First-principles data

Formula	Space group	System	Method	Calculated bandgap [eV]	measured
Br6SnZr	R-3	(11-20) surface, thickness t = 17.1 Å	HISS	2.81	-
GaMgPd4Y6	I4/mmm	-	HISS	0.00	-
LaGa4Al	Cmcm	(110) surface, 12.9 Å film	LDA	0.00	-
Ag2Cu3Al8	Cmmm	(110) surface, 6.8 Å film	HSE06	0.00	-
MoTe4W	Pmn2_1	2D form, number of layers: 2	optB88-vdW	0.00	-
SnO2	Pnma	(001) surface, 11.3 Å film	r²SCAN+D3(BJ)	2.08	SnO2 (P42/mnm): band gap = 3.7 eV (n-type)
Ga4InN3PSb	Cm	-	PBEsol	0.00	-
CaMg5Ag2	Immm	(010) surface, 4.3 Å film	HSE06	0.00	-